DFT results

We ran r²SCAN on MnCo4Ge6 in P-3m1 and found that its root mean square Fermi velocity is 3.59 10⁵ m/s.

When CeFeCo in Imma is calculated with r²SCAN, the root mean square Fermi velocity is 2.29 10⁵ m/s, the plasma energy along the a direction is 3.01 eV, the b-axis plasma energy ħω_p is 2.98 eV and the plasma frequency for light polarized along c is 2.80 eV.

We ran r²SCAN on LiPr3Rh3 in Cmcm and found that its root mean square Fermi velocity is 3.28 10⁵ m/s, its plasma energy along the a direction is 2.91 eV, its b-axis plasma energy ħω_p is 3.30 eV and its plasma frequency for light polarized along c is 2.39 eV.

When UCu5Al7 in Imm2 is calculated with r²SCAN, the root mean square Fermi velocity is 4.48 10⁵ m/s, the plasma energy along the a direction is 3.82 eV, the b-axis plasma energy ħω_p is 3.19 eV and the plasma frequency for light polarized along c is 2.88 eV.

We ran r²SCAN on BaAg3Al2 in Cmcm and found that its root mean square Fermi velocity is 4.71 10⁵ m/s, its plasma energy along the a direction is 2.95 eV, its b-axis plasma energy ħω_p is 3.19 eV and its plasma frequency for light polarized along c is 3.97 eV.

We ran r²SCAN on Y2Cu2Sn in Cmmm and found that its root mean square Fermi velocity is 4.38 10⁵ m/s, its plasma energy along the a direction is 3.17 eV, its b-axis plasma energy ħω_p is 3.16 eV and its plasma frequency for light polarized along c is 5.66 eV.

When FeCo6Al5 in Cmmm is calculated with r²SCAN, the root mean square Fermi velocity is 4.21 10⁵ m/s, the plasma energy along the a direction is 4.31 eV, the b-axis plasma energy ħω_p is 4.01 eV and the plasma frequency for light polarized along c is 1.57 eV.

We ran r²SCAN on La2Rh2Zn in C2/c and found that its root mean square Fermi velocity is 3.29 10⁵ m/s, its plasma energy along the a direction is 2.67 eV, its b-axis plasma energy ħω_p is 2.61 eV and its plasma frequency for light polarized along c is 2.48 eV.

When TaAl2 in Pnma is calculated with r²SCAN, the root mean square Fermi velocity is 4.86 10⁵ m/s, the plasma energy along the a direction is 4.04 eV, the b-axis plasma energy ħω_p is 4.33 eV and the plasma frequency for light polarized along c is 3.38 eV.

When low-temperature Mn4Al11 is calculated with r²SCAN, the root mean square Fermi velocity is 3.28 10⁵ m/s.

When ErYAl in Pnma is calculated with r²SCAN, the root mean square Fermi velocity is 2.92 10⁵ m/s.

We ran r²SCAN on LaRh6AlGe3 in P-6m2 and found that its root mean square Fermi velocity is 3.75 10⁵ m/s, its plasma energy along the a direction is 2.84 eV, its b-axis plasma energy ħω_p is 2.84 eV and its plasma frequency for light polarized along c is 3.42 eV.

We ran r²SCAN on Gd2MgIr2 in Immm and found that its root mean square Fermi velocity is 4.38 10⁵ m/s, its plasma energy along the a direction is 3.87 eV, its b-axis plasma energy ħω_p is 3.53 eV and its plasma frequency for light polarized along c is 2.84 eV.

We ran r²SCAN on Ba2Al7Si in P-4m2 and found that its root mean square Fermi velocity is 8.04 10⁵ m/s, its plasma energy along the a direction is 5.04 eV, its b-axis plasma energy ħω_p is 5.04 eV and its plasma frequency for light polarized along c is 1.36 eV.

We ran r²SCAN on SrCu5Al7 in Imm2 and found that its root mean square Fermi velocity is 7.94 10⁵ m/s, its plasma energy along the a direction is 5.66 eV, its b-axis plasma energy ħω_p is 4.77 eV and its plasma frequency for light polarized along c is 4.67 eV.

When Nd3Ni6Ga2 in Im-3m is calculated with r²SCAN, the root mean square Fermi velocity is 1.86 10⁵ m/s, the plasma energy along the a direction is 2.04 eV, the b-axis plasma energy ħω_p is 2.04 eV and the plasma frequency for light polarized along c is 2.04 eV.